First-principles data

Crystal; Space group; Case; Method; Remark; E_vac − E_CBM [eV]; measured
gamma-stannous fluoride; -; (001) facet, 6.2 Å film; PBEsol; -; 2.96; -
orthorhombic ordered Mg0.5Cd0.5F2; Cmmm; (100) facet, 13.9 Å film; PBEsol; -; 5.20; -
greenockite (cadmium sulphide); -; (10-10) facet, 3.6 Å film; PBE; -; 3.82; CdS (P63mc): electron affinity 4.5 eV (approximate value)
Rb2ClI; P4/mmm; (110) surface, 11.7 Å film; revPBE+D3(BJ); -; 0.75; -
1T-hafnium diselenide; -; two-dimensional (2D) nanosheet, 1 layer; LDA; -; 5.24; -
monoclinic bismuth disulfide (BiS2); C2/m; (001) facet, 4.4 Å film; PBEsol; -; 4.09; -
rhombohedral ordered InSe0.5S0.5; R3m; two-dimensional (2D) nanosheet, 4 layers; TPSS; doubtful; 5.05; -
B1 potassium iodide; -; (001) facet, 7.0 Å film; SCAN; -; 1.27; KI (Fm-3m): electron affinity 1.1 eV